Compound, Symmetry, Functional, Result
Ba6Sb2AsN, No. 14, r²SCAN + SOC, valence-band spin-splitting energy 0.00 meV; valence-band linear Rashba/Dresselhaus spin-splitting coefficient 0.00 eV Å; CB spin splitting 0.00 meV; spin-splitting strength α in the conduction band 0.00 eV Å
Ga2ScLa, No. 225, r²SCAN, color coordinate L* 82; CIELAB a* 0.00; CIE b* 4; chroma in the CIE L*a*b* colour space 4
GaMg3, No. 139, r²SCAN, hyperbolic bandwidth 0.00 eV; mean imaginary part of the interband dielectric function from 800 to 2500 nm 47
Hf2Cu3Au, P4mm, r²SCAN, real part of the relative permittivity at 633 nm 8.4; imaginary part of the dielectric constant at a wavelength of 633 nm 22
ZrFeF6, No. 2, r²SCAN+U, energy above the hull (EAH) 20 meV/atom; mass density 3.49 g/cm³
Nb3HfCa4N8, No. 166, r²SCAN, real part of the relative permittivity at 633 nm 4.8; imaginary part of the dielectric constant at a wavelength of 633 nm 0.96
Ga8Mo3, No. 12, r²SCAN, calculated electronic band gap 0.0 eV
CaIn2Te4, I-4, r²SCAN+rVV10, valence-band separation E_v1 − E_v2 0.09 eV
Cu2AgSbS4, No. 121, r²SCAN, bulk modulus divided by modulus of rigidity 3.17; speed of longitudinal sound waves 4.51 km/s; transverse wave speed c_T 2.13 km/s; average elastic wave velocity v_m 2.39 km/s; θ_Debye 259 K; minimum lattice thermal conductivity 0.64 W/(m·K)
C24H16N2, No. 2, r²SCAN + SOC, valence-band spin-splitting energy 0.00 meV; valence-band linear Rashba/Dresselhaus spin-splitting coefficient 0.00 eV Å; CB spin splitting 0.00 meV; spin-splitting strength α in the conduction band 0.00 eV Å
InY2RbSe4, No. 187, r²SCAN+rVV10, electron effective mass for density of states calculations 2.3 m_e; effective conduction band density of states (300 K) 9e+19 per cm³; splitting between the lowest and second-lowest conduction bands 0.15 eV; m_h 0.73 m_e; hole density-of-states effective mass 1.4 m_e; N_V (300 K) 4.2e+19 per cm³
CuCo2FeN, No. 123, r²SCAN, unscreened plasma frequency 3.71 eV; root-mean-square Fermi velocity 3.05 ×10⁵ m/s; ρ·λ 12.5 ×10⁻¹⁶ Ω m²; minimum plasma energy ħω_p 3.32 eV; largest intraband plasma frequency 4.39 eV; electrical resistivity times electron mean free path (ρ·λ) for transport along the best axis 7.96 ×10⁻¹⁶ Ω m²
Cu8ZrSc3, No. 156, r²SCAN, number of electrons in occupied 3d states per Sc atom 1.9; barycentre of the filled part of the Sc 3d band referenced to the Fermi energy -2.03 eV; number of electrons in occupied 4d states per Zr atom 3.4; barycentre of the filled part of the Zr 4d band referenced to the Fermi energy -2.07 eV; number of electrons in occupied 3d states per Cu atom 9.7; barycentre of the filled part of the Cu 3d band referenced to the Fermi energy -3.31 eV
ErKTe2, No. 166, r²SCAN+rVV10, C11 66.9 GPa; C12 17.2 GPa; C13 20.3 GPa; C33 51.9 GPa; C44 23.7 GPa; C14 9.8 GPa
Ni12Mg2Si7, No. 174, r²SCAN, real part of the relative permittivity at 633 nm -3.5; imaginary part of the dielectric constant at a wavelength of 633 nm 19
MoCa2BaN4, No. 61, r²SCAN, number of electrons in occupied 5p states per Ba atom 5.9; VBM-referenced center of mass of the occupied Ba 5p partial DOS -11.67 eV; number of electrons in occupied 4d states per Mo atom 4.1; VBM-referenced center of mass of the occupied Mo 4d partial DOS -3.09 eV; number of electrons in occupied 2p states per N atom 4.4; VBM-referenced center of mass of the occupied N 2p partial DOS -1.55 eV